{"formula": "monoclinic MoLaO5", "sg": "P21/c", "case": "holes in the valence band", "xc": "r²SCAN + spin-orbit coupling", "remark": "The holes are so heavy that they may hop rather than move in bands, which the calculation assumes", "thermoelectric power (TEP) at 300 K with doping of 1e+18 per cubic centimetre [μV K⁻¹]": 781, "thermoelectric power (TEP) at 300 K with doping of 1e+19 per cubic centimetre [μV K⁻¹]": 582, "thermoelectric power (TEP) at 300 K with doping of 1e+20 per cubic centimetre [μV K⁻¹]": 383, "thermoelectric power (TEP) at 300 K with doping of 1e+21 per cubic centimetre [μV K⁻¹]": 176}
{"formula": "orthorhombic PdNbSi", "sg": "Pnma", "xc": "r²SCAN", "phonon cutoff energy [meV]": 48}
{"formula": "orthorhombic VCuRb2S4", "sg": "Fddd", "xc": "r²SCAN+rVV10", "c_v at 298 K [J/(g K)]": 0.437}
{"formula": "CuAu3Te2", "sg": "R-3m", "xc": "r²SCAN+rVV10 and r²SCAN", "strongest IR peak position [cm-1]": 121, "infrared intensity I_IR of the strongest IR-active phonon [km/mol]": 40.9, "IR intensity summed over all modes [km/mol]": 119, "highest longitudinal-optic (LO) polar mode frequency [cm-1]": 213}